First-principles data

PdSeI in P42/mmc, (001) surface
functional: r2SCAN+rVV10
work function: 5.82 eV